| compound | symmetry | system | theory | remark | result |
|---|---|---|---|---|---|
| CdSnSe2 | Pnma, orthorhombic | - | PBEsol | - | shear modulus 17 GPa; Young's modulus (Y) 43 GPa |
| Cs2ThCl4F2 | C2/m, monoclinic | - | r2SCAN+rVV10 | - | volume per atom 30 A^3/atom |
| HfTa2O3(PO4)2F2 | P2_1, monoclinic | start: r²SCAN | GW (G0W0 from r2SCAN) | - | computed bandgap energy 5.1 eV |
| Cs2GeCl4 | Pnma | - | r2SCAN+rVV10 | - | ρ 3.39 g/cm^3; energy relative to competing phases 9 meV per atom; cohesive energy per atom 3.35 eV/atom |
| (10-13) Hf2Ru surface | P-3m1, trigonal | - | PBEsol | - | surface energy σ 1.7 J m⁻² |
| LuWN3 | C2/c, monoclinic | - | r²SCAN | - | volume per atom 15 A^3/atom |
| Nb2Ni3Pd3 | P2_1/m, monoclinic | - | r²SCAN | - | bulk elastic modulus 221 GPa |
| FeCo6Ge3 | P2_1/m, monoclinic | - | r²SCAN | - | ΔHf 0.0 eV/atom |
| HgZnSn2P4 | I-4, tetragonal | - | r2SCAN+rVV10, with faces that a learned potential relaxed and DFT didn't | - | 5 nm particle formation energy from slabs optimized with a machine learning potential rather than DFT 0.034 eV/atom |
| Cs7SbTe2 | Immm, orthorhombic | - | HSE06 | - | computed bandgap energy 1.0 eV |
| (100) GdLuGaAlO6 surface | P2_1, monoclinic | - | HSE06, as a correction to r2SCAN | a learned potential puts a cut that couldn't be used 0.15 J/m² lower | electron affinity (EA) from the HSE06 hybrid functional 0.54 eV; IP (HSE06) 7.25 eV |
| YRhO3 | R-3 | - | r²SCAN | - | ΔHf -2.3 eV/atom |
| Nd3BeAlS7 | P6_3, hexagonal | - | DD-r2SCANH | 4f levels left out | computed bandgap energy 4.2 eV |
| CuTa2O6 | P1, triclinic | - | r²SCAN | - | ρ 7.95 g/cm^3; energy relative to competing phases 59 meV per atom; cohesive energy per atom 6.58 eV/atom |
| (10-14) La2OS surface | R-3m, rhombohedral | - | r²SCAN | - | electron work function 1.5 eV |
| Nb5H4S2 | I4/mmm, tetragonal | - | PBEsol | - | ρ 7.02 g/cm^3; energy relative to competing phases 88 meV per atom; electronic DOS g(EF) 0.48 per eV per atom |